Task: estimate the r2SCAN+rVV10 result for Nb2PS10 (P21212).
Answer: ⟨V_Bader⟩(Nb) 12.1 Å³, ⟨V_Bader⟩(P) 10.0 Å³ and ⟨V_Bader⟩(S) 26.2 Å³